First-principles data

compound; case; functional; remark; result
amorphous InGaZnO4 with a low mass density of 5.24 g cm⁻³; "O atom (neighbours Ga at 1.96 Å (which has 5 O), In at 2.08 Å (5 O), In at 2.14 Å (4 O); 3.33 Å from the defect) at an O vacancy holding one H (charge 0; as H on metal; the missing O was bonded to 2 In and 1 Ga; nearest metals Ga at 2.0 Å, In at 2.3 Å, In at 2.9 Å, Ga at 3.0 Å and In at 3.5 Å)"; DFT-r2SCAN; "a learned potential made the glass; it may ionize in a larger cell; this form is never the stable one in HSE06"; "net s spin on the atom (in its PAW sphere) 0.006 electrons; net p spin on the atom (in its PAW sphere) 0.057 electrons"
amorphous mixed oxide of indium, gallium and zinc in the atomic proportions 2:3:1; "O atom (neighbours Ga at 1.90 Å (which has 4 O), In at 2.11 Å (5 O), In at 2.25 Å (5 O), In at 2.29 Å (4 O); 2.61 Å from the defect) at an O vacancy with one H 3.4 Å away (charge 0; as H on metal; the missing O was bonded to 2 In and 2 Ga; the metals nearest to the vacant site are In at 2.2 Å, In at 2.3 Å, Zn at 2.4 Å, In at 2.7 Å and Ga at 3.2 Å)"; HSE06 on r²SCAN geometries; "a learned potential made the glass; this form is never the stable one in HSE06"; "net s spin on the atom (in its PAW sphere) 0.020 electrons; net p spin on the atom (in its PAW sphere) 0.045 electrons"
amorphous form of Ga2O3; "Ga atom (neighbours O at 1.78, 1.79 and 1.94 Å; nearest metal Ga at 2.70 Å; 1.83 Å from the defect) with the most spin in its sphere at an O vacancy with one H 2.1 Å away (charge 0; as H on metal; the missing O was bonded to 3 Ga; the metals nearest to the vacant site are Ga at 1.1 Å, Ga at 1.8 Å, Ga at 3.0 Å, Ga at 3.5 Å and Ga at 3.7 Å)"; DFT-r2SCAN; "a learned potential made the glass; this form is never the stable one in HSE06"; "net s spin on the atom (in its PAW sphere) 0.052 electrons; net p spin on the atom (in its PAW sphere) 0.083 electrons; net d spin on the atom (in its PAW sphere) 0.021 electrons"